Calculated properties

crystal & symmetry & functional & result \\
\hline
rhombohedral Tl2Lu3AsTe4 & No. 166 & r2SCAN+rVV10 & density 8.24 g/cm³; energy above competing phases 21 meV/atom; cohesive energy 4.38 eV/atom \\
Ca2ZnP2 & Cmc21 & r²SCAN & density 3.14 g/cm³; energy above competing phases -66 meV/atom; cohesive energy 3.65 eV/atom \\
MnCN2 & Pnma & r2SCAN+rVV10 & density 3.07 g/cm³; energy above competing phases 94 meV/atom; cohesive energy 5.44 eV/atom \\
cubic KYPtSn & No. 216 & r²SCAN & density 8.28 g/cm³; energy above competing phases 406 meV/atom; cohesive energy 3.95 eV/atom \\
triclinic GeSbAs2Te & No. 1 & vdW-DF3-opt2 & density 6.08 g/cm³; energy above competing phases 61 meV/atom; states at Fermi level 0.02 per eV per atom \\
tetragonal LiHCl2 & No. 113 & r2SCAN+rVV10 & density 1.84 g/cm³; energy above competing phases 45 meV/atom; cohesive energy 2.97 eV/atom \\
tetragonal Fe4H & No. 121 & r²SCAN & density 7.63 g/cm³; energy above competing phases 24 meV/atom; cohesive energy 4.18 eV/atom; states at Fermi level 0.41 per eV per atom \\
MgCo2P2 & I4/mmm & r²SCAN & density 5.34 g/cm³; cohesive energy 4.17 eV/atom; states at Fermi level 0.319 per eV per atom \\
TaW6Ge & I4/mcm & r²SCAN & density 17.44 g/cm³; energy above competing phases 291 meV/atom; cohesive energy 7.25 eV/atom; states at Fermi level 0.47 per eV per atom \\
tetragonal Sr2NiMoO6 & - & r²SCAN & density 5.84 g/cm³; energy above competing phases -27 meV/atom \\
orthorhombic Cs2SiP2 & No. 72 & r²SCAN & density 3.53 g/cm³; energy above competing phases -133 meV/atom; cohesive energy 3.18 eV/atom \\
K4Sr2SnAs4 & P63cm & r2SCAN+rVV10 & density 3.48 g/cm³; energy above competing phases -22 meV/atom; cohesive energy 2.97 eV/atom \\